Calculated properties

mBJ predicts that MgCu2GeSeTe3 in Cm, No. 8 has a direction-averaged hole mass mh (harmonic mean) of 0.364 m0.

HLE17 gives GaAlB2As4 in Pm, No. 6 a direction-averaged hole mass mh (harmonic mean) of 0.189 m0.

WC predicts that CdZn3S2Se2 in Amm2, No. 38 has a direction-averaged hole mass mh (harmonic mean) of 0.278 m0.

mBJ gives CaGeTe2 in R-3m, No. 166 a direction-averaged hole mass mh (harmonic mean) of 0.581 m0.

DFT (PBEsol) predicts that InAl2P2As in Cm, No. 8 has a direction-averaged hole mass mh (harmonic mean) of 0.262 m0, a shear modulus (VRH average) of 38.84 GPa, a Young's modulus (Voigt–Reuss–Hill average) of 99.41 GPa, a νH of 0.280 and a Vickers hardness (empirical model) of 5.864 GPa.

DFT (r2SCAN) predicts that Ba2HfOS3 in Immm, No. 71 has a direction-averaged hole mass mh (harmonic mean) of 0.665 m0.

DFT (PBEsol) gives HfMn2O6 in P-31m, No. 162 (remark: not the ground state) a direction-averaged hole mass mh (harmonic mean) of 1.472 m0 and a largest single-site spin moment (m_max) of 2.492 μ_B.

DFT (r2SCAN) predicts that K2BaMnBr6 in P-3m1, No. 164 (remark: doubtful) has a direction-averaged hole mass mh (harmonic mean) of 2.167 m0.

HLE16 predicts that BaSrAgBi in F-43m (remark: doubtful: the gap is so narrow that the bands may be inverted) has a direction-averaged hole mass mh (harmonic mean) of 0.207 m0.

DFT (PBEsol) gives Li2NaNbSe4 in I-42m, No. 121 a direction-averaged hole mass mh (harmonic mean) of 0.514 m0.

DFT (PBEsol) predicts that KNaRb2Se2 in P4mm, No. 99 (remark: doubtful) has a direction-averaged hole mass mh (harmonic mean) of 1.656 m0.

DFT (LDA) gives BaGaTaO5 in C2/c a direction-averaged hole mass mh (harmonic mean) of 2.713 m0.

WC predicts that Zn2SiGePAs3 in P1, No. 1 has a direction-averaged hole mass mh (harmonic mean) of 0.148 m0.

DFT (PBEsol) gives Zn2Cd3S3Te2 in C2, No. 5 a direction-averaged hole mass mh (harmonic mean) of 0.238 m0, a shear modulus (VRH average) of 20.38 GPa, a Young's modulus (Voigt–Reuss–Hill average) of 54.57 GPa, a maximum zone-centre phonon frequency ω_max of the modelled cell of 291.8 cm^-1, an alloy formation enthalpy from the C2 parent compounds Zn5S3Te2 and Cd5S3Te2 of 7.411 meV atom⁻¹ and a νH of 0.339.

rVV10 predicts that ZrPbS3Se in Cmc21 has a direction-averaged hole mass mh (harmonic mean) of 0.564 m0, a shear modulus (VRH average) of 13.58 GPa, a Young's modulus (Voigt–Reuss–Hill average) of 34.59 GPa, a maximum zone-centre phonon frequency ω_max of the modelled cell of 488.0 cm^-1 and a νH of 0.274.

DFT (PBEsol) gives BeCd4Se5 in I-4 a direction-averaged hole mass mh (harmonic mean) of 0.220 m0, a shear modulus (VRH average) of 19.98 GPa, a Young's modulus (Voigt–Reuss–Hill average) of 53.60 GPa, an elastic stiffness coefficient c11 of 77.53 GPa and an elastic stiffness coefficient c12 of 42.17 GPa.

TASK predicts that KLi2P in Pmmn, No. 59 (remark: doubtful) has a direction-averaged hole mass mh (harmonic mean) of 0.691 m0.

DFT (PBEsol) gives AgTl2GaF6 in P-3m1, No. 164 (remark: doubtful) a direction-averaged hole mass mh (harmonic mean) of 8.655 m0.

DFT (PBEsol) gives Mg2Pb2Se3Te in Cm, No. 8 a direction-averaged hole mass mh (harmonic mean) of 0.252 m0, a shear modulus (VRH average) of 21.25 GPa, a Young's modulus (Voigt–Reuss–Hill average) of 52.87 GPa, a νH of 0.244 and a polycrystalline longitudinal sound velocity of 3.075 km s⁻¹.

DFT (PBEsol) gives Ca2AuN in R-3m, No. 166 (remark: doubtful) a direction-averaged hole mass mh (harmonic mean) of 2.065 m0.

r2SCAN+D4 predicts that AlPSiSe in P3m1, No. 156 has a direction-averaged hole mass mh (harmonic mean) of 0.468 m0.

hybrid DFT (HSE06) gives CdMg3O4 in R-3m (remark: doubtful) a direction-averaged hole mass mh (harmonic mean) of 0.959 m0.

DFT (r2SCAN) gives Ba2SbBr in R-3m (remark: doubtful) a direction-averaged hole mass mh (harmonic mean) of 0.718 m0.

mBJ gives LiKHgTe in F-43m, No. 216 a direction-averaged hole mass mh (harmonic mean) of 0.441 m0.